r2SCAN+rVV10//rev-vdW-DF2 predicts that monoclinic PdP2 (C2/c) (remark: not checked against measurements; counts from a falsely ferromagnetic state of an element) has a ΔGf at T = 200 °C (harmonic, reference states: solid Pd, black P) of -0.472 eV/atom, a ΔGf at T = 300 °C (harmonic, reference states: solid Pd, black P) of -0.467 eV/atom and a ΔGf at T = 400 °C (harmonic, reference states: solid Pd, black P) of -0.463 eV/atom.
RPBE//rev-vdW-DF2 gives rutile ZnF2 (P42/mnm) (remark: not checked against measurements) a formation free energy at 200 °C including harmonic vibrational contributions, with solid Zn and F2 gas at 1 bar as reference states of -1.913 eV/atom, a formation free energy at 300 °C including harmonic vibrational contributions, with solid Zn and F2 gas at 1 bar as reference states of -1.858 eV/atom and a formation free energy at 400 °C including harmonic vibrational contributions, with solid Zn and F2 gas at 1 bar as reference states of -1.803 eV/atom.
r2SCAN+rVV10//rev-vdW-DF2 gives rhombohedral ScI3 (R-3) (remark: not checked against measurements; counts from a magnetic state of an element, which rev-vdW-DF2 finds nonmagnetic) a formation free energy at 200 °C including harmonic vibrational contributions, with solid Sc and I2 gas at 1 bar as reference states of -1.441 eV/atom, a formation free energy at 300 °C including harmonic vibrational contributions, with solid Sc and I2 gas at 1 bar as reference states of -1.383 eV/atom and a formation free energy at 400 °C including harmonic vibrational contributions, with solid Sc and I2 gas at 1 bar as reference states of -1.326 eV/atom.
r2SCAN+rVV10//rev-vdW-DF2 gives monoclinic Zr7P4 (C2/m) (remark: not checked against measurements) a ΔGf at T = 200 °C (harmonic, reference states: solid Zr, black P) of -1.290 eV/atom, a ΔGf at T = 300 °C (harmonic, reference states: solid Zr, black P) of -1.284 eV/atom and a ΔGf at T = 400 °C (harmonic, reference states: solid Zr, black P) of -1.278 eV/atom.
r2SCAN+rVV10//rev-vdW-DF2 predicts that C15 Zn2Zr (remark: not checked against measurements) has a ΔGf(200 °C), harmonic approximation of -0.364 eV/atom, a ΔGf(300 °C), harmonic approximation of -0.358 eV/atom and a ΔGf(400 °C), harmonic approximation of -0.352 eV/atom.
r2SCAN+rVV10//rev-vdW-DF2 predicts that γ-Al4Cu9 (remark: not checked against measurements) has a ΔGf(200 °C), harmonic approximation of -0.231 eV/atom, a ΔGf(300 °C), harmonic approximation of -0.232 eV/atom and a ΔGf(400 °C), harmonic approximation of -0.232 eV/atom.
optB88-vdW//rev-vdW-DF2 gives orthorhombic V4P3 (Cmcm) (remark: not checked against measurements) a ΔGf at T = 200 °C (harmonic, reference states: solid V, black P) of -0.792 eV/atom, a ΔGf at T = 300 °C (harmonic, reference states: solid V, black P) of -0.784 eV/atom and a ΔGf at T = 400 °C (harmonic, reference states: solid V, black P) of -0.776 eV/atom.
r2SCAN+rVV10//rev-vdW-DF2 predicts that tetragonal V3P (P42/n) (remark: not checked against measurements) has a ΔGf at T = 200 °C (harmonic, reference states: solid V, black P) of -0.712 eV/atom, a ΔGf at T = 300 °C (harmonic, reference states: solid V, black P) of -0.704 eV/atom and a ΔGf at T = 400 °C (harmonic, reference states: solid V, black P) of -0.696 eV/atom.
r2SCAN+rVV10//rev-vdW-DF2 gives orthorhombic Pd9Si2 (Pnma) (remark: not checked against measurements; counts from a falsely ferromagnetic state of an element) a ΔGf(200 °C), harmonic approximation of -0.463 eV/atom, a ΔGf(300 °C), harmonic approximation of -0.465 eV/atom and a ΔGf(400 °C), harmonic approximation of -0.467 eV/atom.
rev-vdW-DF2 predicts that orthorhombic RuB2 (Pmmn) (remark: not checked against measurements; has imaginary modes) has a ΔGf(200 °C), harmonic approximation of -0.293 eV/atom, a ΔGf(300 °C), harmonic approximation of -0.294 eV/atom and a ΔGf(400 °C), harmonic approximation of -0.296 eV/atom.
optB88-vdW//rev-vdW-DF2 predicts that rhombohedral Zn7Ta6 (R-3m) (remark: not checked against measurements) has a ΔGf(200 °C), harmonic approximation of -0.034 eV/atom, a ΔGf(300 °C), harmonic approximation of -0.026 eV/atom and a ΔGf(400 °C), harmonic approximation of -0.019 eV/atom.
RPBE//rev-vdW-DF2 gives tetragonal Ni12P5 (remark: not checked against measurements; has imaginary modes) a ΔGf at T = 200 °C (harmonic, reference states: solid Ni, black P) of -0.476 eV/atom, a ΔGf at T = 300 °C (harmonic, reference states: solid Ni, black P) of -0.479 eV/atom and a ΔGf at T = 400 °C (harmonic, reference states: solid Ni, black P) of -0.483 eV/atom.
r2SCAN+rVV10//rev-vdW-DF2 predicts that orthorhombic PdF4 (Fdd2) (remark: not checked against measurements; counts from a falsely ferromagnetic state of an element) has a formation free energy at 200 °C including harmonic vibrational contributions, with solid Pd and F2 gas at 1 bar as reference states of -1.059 eV/atom, a formation free energy at 300 °C including harmonic vibrational contributions, with solid Pd and F2 gas at 1 bar as reference states of -0.995 eV/atom and a formation free energy at 400 °C including harmonic vibrational contributions, with solid Pd and F2 gas at 1 bar as reference states of -0.931 eV/atom.
optB88-vdW//rev-vdW-DF2 predicts that rock salt ZrC (remark: not checked against measurements) has a ΔGf(200 °C), harmonic approximation of -0.970 eV/atom, a ΔGf(300 °C), harmonic approximation of -0.966 eV/atom and a ΔGf(400 °C), harmonic approximation of -0.962 eV/atom.
r2SCAN+rVV10//rev-vdW-DF2 predicts that CoP3 skutterudite (remark: not checked against measurements) has a ΔGf at T = 200 °C (harmonic, reference states: solid Co, black P) of -0.496 eV/atom, a ΔGf at T = 300 °C (harmonic, reference states: solid Co, black P) of -0.488 eV/atom and a ΔGf at T = 400 °C (harmonic, reference states: solid Co, black P) of -0.481 eV/atom.
optB88-vdW//rev-vdW-DF2 predicts that B2 ScZn (Pm-3m) (remark: not checked against measurements) has a ΔGf(200 °C), harmonic approximation of -0.402 eV/atom, a ΔGf(300 °C), harmonic approximation of -0.399 eV/atom and a ΔGf(400 °C), harmonic approximation of -0.396 eV/atom.